Computed values

crystal	symmetry	system	theory	remark	quadrupole coupling eQVzz/h of ¹⁷O [MHz]	net spin on the atom (in its Voronoi cell) [electrons]
rutile SnO2	P42/mnm	Mg on Sn's site, charge +1, spin 3/2, about Cs symmetry, nucleus: O with 2 Sn at 2.16 to 2.18 Å and 1 Mg at 2.22 Å, with the most spin, mean of 3 alike	r2SCAN on HSE06 geometries	a lower, rearranged state exists; the ground state is unsure	-12.0	0.825